Calculated properties

Calculations on calcium interstitial in amorphous Ga2O3 (Fermi level at mid-gap) with r2SCAN+rVV10 on r2SCAN geometries (remark: not checked against measurements; a learned potential made the glass) yield a most stable charge state of 2 e.

With ωB97M-V//r2SCAN+rVV10, we obtain for the reaction PH3(g) + Cl* → PH2* + HCl(g) (exchange with a surface group; the molecule's H atom bonds to the surface group's Cl atom, and the rest of the molecule stays on the surface) at a surface Ga atom at the trench's edge on β2(2×4) reconstruction of otherwise bare GaAs(001) (a neighbouring As bears H, 2.55 nm² cell) (remark: not checked against measurements; a higher saddle may lie on the way; the barrier may be largely the molecule's release from another site; the path ends above the lowest product, and the step's own rise may be far lower) an overall barrier (largest rise from any state to a later one, desorption included) of 2.37 eV.

With LAK + defect scattering theory, we obtain for nitrogen displaced off-center from the silicon lattice site in Ru2Si (Pnma, #62) (remark: not checked against measurements) a residual resistivity in the dilute limit (averaged over directions) of 30.1 μΩ cm per at.%.

With r2SCAN ΔSCF on r2SCAN+rVV10 geometries, we obtain for an Al atom (in AlCl2; bonded to 2 Cl, and to F and O of the surface) of reacted AlCl3 (split into AlCl2 (on F and O) and Cl (on Zn)) on fluorinated wurtzite ZnO(10-10) slab, 11.9 F per nm² (coverage 0.75 per nm²) (remark: its lab check passed, but had no case like this; the surface is metastable, as it has a lower form; its calibration, in a metal, may not carry over; other products may be lower) a core-level Al 2p3/2 binding energy (from the vacuum level of the adsorbate-free surface, calibrated to one measured line) of 81.26 eV.

Calculations on a Ga atom (bonded to 4 N at 1.91 to 2.05 Å; 3.2 Å from the defect's centre; 4.3 Å into the GaN from the interface at the N face (000-1) of GaN) at a Ga vacancy (charge +3; 4.2 Å into the GaN from the interface at the N face (000-1) of GaN) in a stack of (0001) GaN capped with Al2O3 with PBEsol ΔSCF on HSE06 geometries (remark: atoms' shifts narrowly missed their lab check; one small model of the interface; the glass has partly ordered; atoms move off their sites) yield a final-state (screening) part of the Ga 2p shift (relative to the same atom without the defect) of -0.08 eV.

Calculations on Li replacing Ni in Ni2Al3 (P-3m1, #164) with PBEsol on r2SCAN geometries (remark: not checked against measurements) yield a solution energy (against bulk Li and bulk Ni) of 1.61 eV.

With LAK on r2SCAN geometries, we obtain for an O atom (bonded to 1 Ga and 3 Zn; 3.56 Å from the defect) at interstitial H (charge +1; as a hydroxyl; nearest metals Zn at 2.3 Å, Zn at 2.3 Å, Zn at 2.4 Å, Zn at 2.6 Å and Zn at 2.9 Å) in gallium zinc oxide (amorphous, 1 Ga per 5 Zn) (remark: such values missed their lab check; a learned potential made the glass) a quadrupole coupling C_Q of ¹⁷O of -1.54 MHz.

Calculations on an O atom (bonded to 3 Ga; 3.02 Å from the defect) at an O vacancy (charge 0; the missing O was bonded to 3 Ga; nearest metals Ga at 1.5 Å, Ga at 1.8 Å, Ga at 2.4 Å, Ga at 2.9 Å and In at 3.6 Å) in indium gallium oxide (amorphous, 1 In per 5 Ga) with HSE06 on r2SCAN geometries (remark: such values missed their lab check; a learned potential made the glass) yield a quadrupole coupling C_Q of ¹⁷O of 5.05 MHz.

With HSE06 on r2SCAN geometries, we obtain for a Ga atom (bonded to 5 O; 3.78 Å from the defect) at interstitial H (charge +1; as a hydroxyl; nearest metals Ga at 2.4 Å, Zn at 2.6 Å, Zn at 2.7 Å, In at 2.7 Å and Ga at 3.0 Å) in a-In–Ga–Zn–O with cation ratio In:Ga:Zn = 2:1:3 (remark: such values missed their lab check; a learned potential made the glass) a quadrupole coupling C_Q of ⁷¹Ga of 9.7 MHz.

Calculations on gaseous RhMe(CO) (name: carbonyl(methyl)rhodium) with binary-encounter-Bethe (BEB) theory on G0W0 levels//ωB97X-D3(BJ) (remark: not checked against measurements) yield an electron-impact ionization rate coefficient (Maxwellian electrons, kT = 2 eV) of 9e-16 m³/s, an electron-impact ionization rate coefficient (Maxwellian electrons, kT = 3 eV) of 5.2e-15 m³/s, an electron-impact ionization rate coefficient (Maxwellian electrons, kT = 5 eV) of 2.6e-14 m³/s and an electron-impact ionization rate coefficient (Maxwellian electrons, kT = 10 eV) of 1.1e-13 m³/s.

With HSE, we obtain for a Ga dangling bond (backed by three N) with added O near the interface of Si3N4 on the polar faces of Al0.25Ga0.75N (0.6 Å into the Al0.25Ga0.75N from interface 1, the metal face, (0001), of Al0.25Ga0.75N against Si3N4) (remark: one site in one model; the passivant also bonds to other atoms) a net spin moment (charge state -1) of 0.00 μB, a length of the O atom's shortest bond, to Si (charge state -1) of 1.601 Å and an intrinsic atomic orbital (IAO) charge of the O atom (charge state -1) of -0.87 e.

With rev-vdW-DF2, we obtain for a 2-atom Au cluster on α-cristobalite SiO2(101) with 2.4 OSiMe3 and 2.4 OH per nm² (unreacted with the surface) (remark: the same calculation in r2SCAN+rVV10 missed its lab check; may include a change of the surface itself; an atom lies within the surface) an energy of the heaped or upright form less the flat-lying form of 0.27 eV.